* orthorhombic C8H4Cr2O8P2 (space group Cmce, orthorhombic): HSE average electron effective mass 8.09 m_0
* BaTl2MoWO8 (space group R3m): GAM (remark: doubtful) average electron effective mass 1.55 m_0